CaAl2Se2S2 (space group Fddd) was studied in r²SCAN+U, scaled to measurement, where its energy of Mn²⁺'s emission from r2SCAN+U equals 2.01 eV.
Within the study of adsorption in HSE06+D4 (starting from r²SCAN's structures), the beta-WB(111) surface (space group Cmcm) is found to have an adsorption energy of O by HSE06+D4 of -0.73 eV.
Ga2GeS (space group I-42d) was studied in r²SCANh, where its energy of formation equals -0.39 eV/atom.
A neutral selenium monovacancy in ErZnAsSe (space group P4/nmm) was studied in r²SCAN (remark: 4f moments left out), where its change of the net moment by a vacancy equals 0.00 μB.